Calculated properties

- alpha-quartz GeO2 in P3121, Mg on Ge's site, net spin 0 μB at charge 0 and 1 μB at charge -1, in a metastable form at charge 0: HSE06 hybrid DFT (remark: it has rearranged away from the named sites) ΔQ (0/-1) 9.88 amu^½ Å, max. atomic displacement, 0/-1 0.97 Å
- bare Ru(0001) surface, band of the rock of CH2 bonded to C and three Ru (one mode per cell) at the reacting site after the step ZnEt2 → ZnEt* + Et*, A_cell = 1.0 nm²: r2SCAN+rVV10 (remark: such values missed their lab check in r2SCAN+rVV10; the product may have lower forms) harmonic vibrational frequency 618 cm⁻¹, harmonic wavenumber after deuteration (H → D) 464 cm⁻¹
- MoO2Br2 adsorbed on Mo(110) precovered with 3.6 C2H5 per nm², 1.12 nm² cell: RPBE//rev-vdW-DF2 (remark: the same calculation in rev-vdW-DF2 missed its lab check on clean surfaces; the layer rearranges into a higher form than its reference, and a lower one may exist; it may split as it lands) ΔE_ads relative to the clean surface (positive = weaker adsorption) 0.87 eV
- Cl/V_C-graphene (one Cl atom, single vacancy, free-standing sheet): rev-vdW-DF2 on r2SCAN+rVV10 geometries (remark: barely checked against measurements) deepest-site energy referenced to an adatom on the defect-free sheet -2.23 eV
- amorphous In-Zn-O with In:Zn = 1:2, Zn atom (bonded to 4 O; 3.76 Å from the defect) at an O vacancy (charge +2; the missing O was bonded to 2 In and 2 Zn; nearest metals Zn at 2.2 Å, In at 2.5 Å, Zn at 2.6 Å, In at 2.6 Å and Zn at 3.3 Å): HSE06 on r2SCAN geometries (remark: such values missed their lab check; a learned potential made the glass) electric quadrupole interaction constant C_Q(⁶⁷Zn) 16.9 MHz
- pristine Ni(111), ordered monolayer of the phosphonic acid C11H23O3P (R-PO(OH)2 → RPO3H* + ½ H2, R = undec-10-enyl), 3.21 molecules/nm², 1 per cell: r2SCAN+rVV10 on rev-vdW-DF2 geometries (remark: this kind of calculation missed its lab check; such changes were mostly too negative) WF shift vs. uncoated substrate -0.75 eV
- Rh in place of one Al atom in the top plane of the Al-terminated Al3Ti(110) surface: rev-vdW-DF2 (remark: this method missed its lab check on pure metals) formation energy of substitutional Rh on the Al site (referenced to the elemental solids) -0.11 eV, segregation energy E_seg with respect to the same type of site at a depth of 5.4 Å (negative if this site is favoured) 0.15 eV
- reaction Hf(NH2)Cp2Cl* → HfCp2Cl* + NH2* on Hf/N-terminated HfN(100): harmonic transition-state theory on RPBE//rev-vdW-DF2 200 °C forward rate constant, log10(k/s⁻¹) 3.8, 300 °C forward rate constant, log10(k/s⁻¹) 5.4, 400 °C forward rate constant, log10(k/s⁻¹) 6.5, log10 k_b (s⁻¹ per site, unit coverages) at 300 °C 8.6
- diffusion of the N vacancy along the Σ7 (321)[-111] symmetric tilt grain boundary in rock-salt TiN: RPBE (remark: not checked against measurements) defect segregation energy with respect to bulk TiN (negative = bound) -0.30 eV
- elementary step SiHCl₃* → SiHCl₂* + Cl* over Ni/Si-terminated NiSi(111) with 7.8 Ni adatoms per nm², lateral cell area: 1.16 nm²: harmonic transition-state theory on r2SCAN+rVV10//rev-vdW-DF2 (remark: the same calculation in rev-vdW-DF2 missed its lab check on clean surfaces' barriers; only an estimate, as no saddle converged) log10 of the reactive sticking probability at 300 °C 0.0
- amorphous In-Ga oxide (In:Ga = 2:1), In atom (bonded to 6 O at 2.13 to 2.29 Å), defect-free, quenched sample 6: HSE06 on r2SCAN geometries (remark: such values missed their lab check, which had only other elements; a learned potential made the glass) QCC C_Q for In-115 -100 MHz
- reaction Ru(Me-amd)* → Ru* + Me-amd* on Al/Ru-terminated RuAl(110), Me-amd: N,N'-dimethylacetamidinate: r2SCAN+rVV10//rev-vdW-DF2 (remark: the same calculation in rev-vdW-DF2 missed its lab check; the slab's lower magnetic state isn't used) reaction barrier measured from the adsorbed reactant 0.74 eV